First-principles data

formula & case & theory & remark & transition level above valence band of amorphous Al2O3 (+1/0) [eV] & transition level above valence band of amorphous Al2O3 (0/-1) [eV] \\
\hline
interstitial H near the a-Al2O3/a-SiO2 interface & 0.3 Å into the amorphous SiO2 from interface 2, bonded to 1 O at charge +1, bonded to 1 Al at charge -1 & DFT-r2SCAN & one site in one model; a metastable level in HSE06; the H stays a proton, with its electrons on the stack's own atoms; the same calculation in HSE06 missed its lab check & 4.28 & 1.78 \\